Calculated properties

NbSnS4 in P3m1, No. 156 was studied in rev-vdW-DF2, where its lattice constant a equals 3.523 Å and its lattice constant c equals 11.84 Å.

Within DFT (LDA), PtPBr in P3m1, No. 156 (remark: doubtful: it includes the strain energy of another functional's geometry) is found to have a formation energy of -0.38 eV/atom.